YZnPO [P4/nmm]
functional: DFT (r2SCAN)
conduction-band effective mass: 0.33 m_e

Ca₂Ti₇O₁₆ [R-3]
functional: DFT (r2SCAN)
elastic stiffness constant C11: 323 GPa
elastic stiffness constant C12: 151 GPa
elastic stiffness constant C13: 144 GPa
elastic stiffness constant C33: 359 GPa
elastic stiffness constant C44: 121 GPa
elastic stiffness constant C14: 1.2 GPa

AlZrBr7 [Pc]
functional: r2SCAN+rVV10 shifted to the HSE06 gap
direct absorption onset at α = 1 μm⁻¹: 4.25 eV
calculated absorption onset energy minus bandgap: 0.02 eV
direct absorption onset at α = 10 μm⁻¹: 4.32 eV
absorption coefficient at 589 nm from direct transitions: 0.00 per μm
ideal solar cell efficiency η (thickness L = 0.5 μm, direct absorption): 0.0 %

Sc3CuGa3Ge2 [P-62m]
functional: DFT (r2SCAN)
average partial charge on scandium by Bader partitioning: 1.50 e
average partial charge on copper by Bader partitioning: -0.74 e
average partial charge on gallium by Bader partitioning: -0.27 e
average partial charge on germanium by Bader partitioning: -1.48 e

La₂Tc₂Cl [P6₃/mmc]
functional: r2SCAN+rVV10
number of 3p electrons per chlorine atom in filled states: 5.4
barycentre of the filled part of the Cl 3p band referenced to the Fermi energy: -6.48 eV

LaY₂ScS₆ [R3]
functional: r2SCAN+rVV10
number of 5d electrons per lanthanum atom in filled states: 1.7
number of 4f electrons per lanthanum atom in filled states: 0.2
DOS-weighted average of E − E_VBM over occupied La 4f states: -1.10 eV
number of 4d electrons per yttrium atom in filled states: 1.7
number of 3d electrons per scandium atom in filled states: 1.5
number of 3p electrons per sulfur atom in filled states: 4.8

RbTlVI6 [P312]
functional: r2SCAN+U+rVV10
number of 4p electrons per rubidium atom in filled states: 6.0
DOS-weighted average of E − E_VBM over occupied Rb 4p states: -10.40 eV
number of 6s electrons per thallium atom in filled states: 1.4
DOS-weighted average of E − E_VBM over occupied Tl 6s states: -5.98 eV
number of 6p electrons per thallium atom in filled states: 1.5
number of 3d electrons per vanadium atom in filled states: 3.7

Sr₂Pd₂Al [Fdd2]
functional: DFT (r2SCAN)
interband ε_2 at 0.5 eV: 70
interband ε_2 at 0.75 eV: 57
interband ε_2 at 1 eV: 36
interband ε_2 at 1.25 eV: 28
interband ε_2 at 1.5 eV: 19
interband ε_2 at 2 eV: 11

PdGa [P213]
functional: DFT (r2SCAN)
optical absorption per unit volume of a small spherical particle in water between 400 and 700 nm: 15 μm²/μm³
optical absorption per unit volume of a small spherical particle in water between 700 and 1350 nm: 6.1 μm²/μm³

NiPd2F9 [P321]
functional: r2SCAN+U
calculated direct band gap: 0.15 eV

Y₃PdAl₃Sn₂ [P-62m]
functional: DFT (r2SCAN)
optical absorption per unit volume of a small spherical particle in water between 400 and 700 nm: 12 μm²/μm³
optical absorption per unit volume of a small spherical particle in water between 700 and 1350 nm: 4.6 μm²/μm³

Sc₂Zn₃In₃ [Pm]
functional: DFT (r2SCAN)
calculated band gap: 0.00 eV

CsInP2S7 [C2]
functional: r2SCAN+rVV10
mean Bader basin volume V_Bader of Cs: 37.3 Å3
mean Bader basin volume V_Bader of In: 15.3 Å3
mean Bader basin volume V_Bader of P: 10.2 Å3
mean Bader basin volume V_Bader of S: 30.3 Å3

NiPdB [Fdd2]
functional: DFT (r2SCAN)
number of 3d electrons per nickel atom in filled states: 8.8
barycentre of the filled part of the Ni 3d band referenced to the Fermi energy: -2.49 eV
number of 4d electrons per palladium atom in filled states: 9.2
barycentre of the filled part of the Pd 4d band referenced to the Fermi energy: -3.62 eV
number of 2p electrons per boron atom in filled states: 2.5
barycentre of the filled part of the B 2p band referenced to the Fermi energy: -4.62 eV

Cs₄RbAt₅ [Immm]
functional: r2SCAN+rVV10
mean Bader basin volume V_Bader of Cs: 43.0 Å3
mean Bader basin volume V_Bader of Rb: 32.7 Å3
mean Bader basin volume V_Bader of At: 71.0 Å3

Ti2Mn2CoRhSi2 [P-4m2]
functional: DFT (r2SCAN)
mean Bader basin volume V_Bader of Ti: 8.6 Å3
mean Bader basin volume V_Bader of Mn: 11.8 Å3
mean Bader basin volume V_Bader of Co: 12.9 Å3
mean Bader basin volume V_Bader of Rh: 16.6 Å3
mean Bader basin volume V_Bader of Si: 12.9 Å3

K2SnSb2Se6 [P-3]
functional: r2SCAN+rVV10 shifted to the HSE06 gap
RI at 589 nm (polarization ⊥ c): 3.39
RI at 589 nm (along c): 2.62

MnIBr [P2₁/c]
functional: r2SCAN+U+rVV10
density of states effective mass of holes: 3.5 m_e
effective valence band density of states (300 K): 1.6e+20 per cm³
valence-band separation E_v1 − E_v2 within the VBM spin channel: 0.00 eV

C₁₆H₁₂N₂O₈Zn [Fdd2]
functional: r2SCAN+rVV10
energy offset between the first and second valence bands: 0.00 eV

Sc2NiAuC [P4/mmm]
functional: DFT (r2SCAN)
DOS at E_F: 0.63 per eV per atom

AgNO₃ (lunar caustic) [R3c]
functional: DFT (r2SCAN)
calculated band gap: 2.22 eV

LaPtGa2Si [I4mm]
functional: DFT (r2SCAN)
unsigned quadrupole coupling constant (QCC) of Ga: 42.0 MHz
highest pure quadrupole resonance frequency of gallium: 21.0 MHz
V_zz(Si): -2.14 ×10²¹ V/m²
EFG asymmetry (Si): 0.00

ZrTi₂Rh₃ [P4/mmm]
functional: DFT (r2SCAN)
DOS at E_F: 0.67 per eV per atom

Cs₂NaPa₃S₈ [R3m]
functional: r2SCAN+rVV10
formation energy: -1.76 eV atom⁻¹